Simulation summary

crystal; system; theory; remark; result
gaseous MoCl2(PMe3)2; name: dichlorobis(trimethylphosphine)molybdenum; G0W0@ωB97X-D3(BJ)//ωB97X-D3(BJ); "not checked against measurements; a ground state's spin is unsure"; "binding energy of the occupied level numbered 13 from the HOMO, degenerate sets counted once 10.9 eV; binding energy of the occupied level numbered 14 from the HOMO, degenerate sets counted once 11.5 eV; binding energy of the occupied level numbered 15 from the HOMO, degenerate sets counted once 11.8 eV; binding energy of the occupied level numbered 16 from the HOMO, degenerate sets counted once 12.2 eV; binding energy of the occupied level numbered 17 from the HOMO, degenerate sets counted once 14.0 eV; binding energy of the occupied level numbered 18 from the HOMO, degenerate sets counted once 14.5 eV"
amorphous Ta2O5 with 4.7 OH per nm²; "reaction O-Zr(NMe2)3* + H2O → O-Zr(NMe2)2(OH)* + HNMe2 (co-reactant's ligand exchange; following O-H* + Zr(NMe2)4 → O-Zr(NMe2)3* + HNMe2; the grafted Zr is bonded to two O and one OH of the surface), 1.27 nm² cell"; r²SCAN+rVV10; "one patch of a glass that a learned potential made; the reference surface relaxed to a lower form; the starting fragment isn't quite the equation's"; "ZPE contribution to the surface reaction barrier E_a, referenced to the adsorbed reactant -0.02 eV; ZPE correction to the transition state energy, referenced to the separated reactants 0.06 eV; ΔZPE_ads before reaction 0.09 eV"